With r²SCAN+D3(BJ)-ATM+SOC, we obtain for a neutral C interstitial in TaTi<sub>3</sub>C<sub>4</sub> (Cmmm, No. 65) (32-atom supercell, referenced to the pure elements) (remark: doubtful: it includes the strain energy of another functional's geometry) a formation energy E<sub>f</sub> of 4.2 eV. With WC, we obtain for a neutral W monovacancy (6-fold site) in YAgW<sub>2</sub>O<sub>8</sub> (C2/m, No. 12) (24-atom supercell, referenced to the pure elements) (remark: doubtful: it includes the strain energy of another functional's geometry) a formation energy E<sub>f</sub> of 11.3 eV. With DFT (PBEsol), we obtain for a neutral Ni monovacancy in Mn<sub>4</sub>Co<sub>5</sub>Ni (P4/mmm, No. 123) (40-atom supercell, referenced to the pure elements) a formation energy E<sub>f</sub> of 1.2 eV. With r2SCAN meta-GGA, we obtain for a neutral Ge monovacancy in SnPtGe (F-43m, No. 216) (24-atom supercell, referenced to the pure elements) (remark: doubtful) a formation energy E<sub>f</sub> of 0.1 eV. Calculations on a neutral Ti vacancy in TiRh4Zn2Al (P4/mmm) (32-atom cell, from the pure elements) with vdW-DF (remark: doubtful: it includes the strain energy of another functional's geometry) yield a formation energy E<sub>f</sub> of 3.7 eV. Calculations on a neutral Al vacancy in In3Al2Sb5 (Cm) (30-atom cell, from the pure elements) with r2SCAN meta-GGA (remark: doubtful) yield a formation energy E<sub>f</sub> of 2.8 eV. Calculations on a neutral Ag-on-Na antisite in NaAg2PS4 (I-42m) (32-atom cell, from the pure elements) with DFT (PBEsol) yield a formation energy E<sub>f</sub> of 2.4 eV. Calculations on neutral H in an interstitial position in Co<sub>5</sub>Se<sub>8</sub> (I-4m2, No. 119) (supercell of 26 atoms, under selenium-rich conditions) with HSE06 hybrid DFT (remark: doubtful: it includes the strain energy of another functional's geometry) yield a formation energy E<sub>f</sub> of -0.1 eV.